Simulation summary

At the r²SCAN level, LiLa<sub>3</sub>Ta<sub>2</sub>O<sub>8</sub>F<sub>4</sub> in C2/c shows a net magnetic moment μ of 0.00 Bohr magnetons per atom.